crystal & space group & system & theory & remark & ¹⁷O isotropic hyperfine coupling constant [MHz] & electron–nuclear dipolar coupling constant T for ¹⁷O (A∥ = A$_{iso}$ + 2T) [MHz] \\
\hline
theta-alumina & - & hydrogen–hydrogen complex (H$_\text{i}$–H$_\text{i}$), charge +1, spin 1/2, about C1 symmetry, nucleus: O with 3 Al at 1.77 to 1.87 Å, 2.19 Å from the atom with the most spin & r2SCAN on HSE06 geometries & this charge is never the stable one; in a test radical the isotropic part was over 25% off the all-electron value & -42.9 & -8.15 \\
monoclinic hafnium oxide & P2$_1$/c, No. 14 & aluminum–lutetium complex (Al$_\text{Hf}$–Lu$_\text{Hf}$), charge -1, spin 1/2, about C1 symmetry, nucleus: O with 3 Hf at 2.10 to 2.15 Å and 1 O at 2.18 Å, 2.18 Å from the atom with the most spin & r2SCAN on HSE06 geometries & this charge is never the stable one; in a test radical the isotropic part was over 25% off the all-electron value & -87.2 & -66.9 \\